First-principles data

Task: estimate the r²SCAN with semicore states result for an O atom (bonded to 1 In and 2 Ga at 1.83 to 2.14 Å) in low-density non-crystalline InGaZnO4 (mass density 5.53 g/cm³) (undefected host, quenched structure no. 6) (remark: such values missed their lab check; a learned potential made the glass).
Answer: quadrupole coupling C_Q of ¹⁷O 5.14 MHz